First-principles data

compound	symmetry	system	functional	phonon thermal conductivity along the c axis at 600 K from r2SCAN Boltzmann transport calculations [W m-1 K-1]
Mg3Ga2S6	R3	temperature: 600	r2SCAN	2.95
MgCdSn2As4	I-4	temperature: 600	r2SCAN	3.69
gallium sesquitelluride	#9	temperature: 600	r²SCAN+rVV10	1.74
magnesium hafnate	#148	temperature: 600	r2SCAN	4.36
zinc-blende aluminium antimonide	-	temperature: 600	r²SCAN+rVV10	22.84